* a-In–Ga–Zn–O with cation ratio In:Ga:Zn = 4:2:3, In atom (bonded to 5 O; 2.71 Å from the defect) at interstitial H (charge +1; as a hydroxyl; nearest metals Ga at 2.4 Å, Zn at 2.5 Å, In at 2.5 Å, Zn at 2.7 Å and In at 2.7 Å): HSE06 on r²SCAN geometries (remark: such values missed their lab check, which had only other elements; a learned potential made the glass; the sign means little, as η is near 1) quadrupole coupling C_Q of ¹¹⁵In -209 MHz
* CH3C(O)2CHC(CH3)O(ads) → CH3C(CH)O(ads) + CH3C(O)O(ads) on Mo(321): harmonic transition-state theory on optB88-vdW//rev-vdW-DF2 (remark: the same calculation in rev-vdW-DF2 missed its lab check on barriers) log10 of the forward rate constant in s⁻¹ (200 °C) 7.6, log10 of the forward rate constant in s⁻¹ (300 °C) 8.6, log10 of the forward rate constant in s⁻¹ (400 °C) 9.3, log10 of the backward rate constant in s⁻¹ (300 °C, per site at unit coverages) 2.0
* the gas-phase dissociation GaOI → GaO + I: CCSD(T)//ωB97X-D3(BJ) (remark: not checked against measurements) bond dissociation energy at 0 K 2.57 eV
* α-cristobalite SiO2(101) (4.9 single silanols per nm²) with adsorbed HBr, undissociated, 0.61 molecules/nm²: RPA+rSE@PBEsol//r²SCAN+rVV10 (remark: not checked against measurements) adsorption energy (negative if bound) -0.28 eV
* GeH(SiH3)F–SiH3 + H2O (aqueous Ge–Si cleavage, SiGe cluster model), microsolvated by 3 additional waters, in pure water, direct adduct-free channel, not the lowest channel located: ωB97M-V/C-PCM//B3LYP-D4 (remark: this method missed its lab check; ωB97M-V's barriers for Ge and SiGe are far above those from measured etch rates) Gibbs energy barrier at 25 °C (largest rise from the reactants or any minimum reached first) 178.0 kJ/mol
* monoclinic hafnium oxide [P2_1/c], N substituting for O (NO), substitutional on Wyckoff letter e (multiplicity 4), CN(Hf) = 3, CN(O) = 1, overall mean neighbour distance 2.19 Å: DD-RSH-CAM distance from the N atom to its nearest neighbour, O (charge +5) 1.23 Å, displacement of the N atom from the lattice site (charge +5) 1.17 Å, distance from the N atom to its nearest neighbour, O (charge +4) 1.30 Å, displacement of the N atom from the lattice site (charge +4) 1.05 Å, distance from the N atom to its nearest neighbour, O (charge +3) 1.24 Å, displacement of the N atom from the lattice site (charge +3) 0.93 Å
* a-In–Ga–Zn–O with cation ratio In:Ga:Zn = 3:1:1, In atom (bonded to 5 O at 2.06 to 2.18 Å), no defects, quench #3: HSE06 on r²SCAN geometries (remark: such values missed their lab check, which had only other elements; a learned potential made the glass) quadrupole coupling C_Q of ¹¹⁵In 269 MHz
* clean Rh(111) surface, surface Rh atom (bonded to H and 9 Rh; level with the adsorbate-free surface's top heavy atom) beside reacted Ta(NMe2)5 (split into C8H24N4Ta (on Rh) and C2H6N (on Rh)), 1.01 nm⁻² coverage: PBEsol ΔSCF on r²SCAN+rVV10 geometries (remark: its lab check passed, but had no case like this; other products may be lower) core-level Rh 3d5/2 binding energy (from the Fermi level, calibrated to one measured line) 306.85 eV, core-level Rh 3d5/2 binding-energy shift (relative to the substrate's own line) -0.37 eV
* CuAu-type GaInAs2, As-on-In antisite defect (AsIn), net magnetization 0 μB (q = +2), 1 μB (q = +1): HISS mass-weighted displacement ΔQ between the charge states (+2/+1) 2.20 amu^½ Å, largest displacement of an atom between the charge states (+2/+1) 0.10 Å
* the reaction TiCpCl3(g) + 2 SiCl4(g) + 8 H2(g) → TiSi2(s) + 5/2 C2H4(g) + 11 HCl(g): CCSD(T) with measured sublimation enthalpies and rev-vdW-DF2's formation energy of the solid reaction enthalpy at 298 K 8.53 eV
* Si0.5Ge0.5(100)-(2×1), with one Cl on each dimer atom, etch step (*Ge)2SiCl2 + HCl(g) → (*Ge)SiCl3 + *GeH (HCl breaking the Si-Ge back bond; once the site has reacted with 1 Cl2), at the Si that starts bonded to Cl at 2.03, Cl at 2.09, Ge at 2.37 and Ge at 2.43 Å, whose 2.37 Å bond breaks, 1.22 nm² cell: r²SCAN+rVV10 (remark: includes the strain of a crowded layer; one random arrangement of the alloy) zero-point correction to the adsorption energy before reaction 0.03 eV
* Cl/Si(100)-(2×1) (1 ML, one Cl per dimer atom), surface Si atom (bonded to Cl and 2 Si, and to Cl of the adsorbate; 1.6 Å below the adsorbate-free surface's top heavy atom) beside reacted Cl2 (split into 2 × Cl (on Si)), 0.85 nm⁻² coverage: PBEsol ΔSCF on r²SCAN+rVV10 geometries (remark: other products may be lower) core-level Si 2p3/2 binding energy (from the vacuum level of the adsorbate-free surface, calibrated to one measured line) 106.85 eV, core-level Si 2p3/2 binding-energy shift (relative to the substrate's own line) 1.84 eV